Computed values

* AgCu2In2Ni [P3m1, #156], Ag-site Pd, 1 in 6: DFT-r2SCAN substitutional energy -0.83 eV
* H4PtSr2 [I4/mmm, #139], neutral missing H atom (12-fold site), 35-atom cell, from the pure elements: DFT (LDA) (remark: doubtful: it includes the strain energy of another functional's geometry) E_f 0.51 eV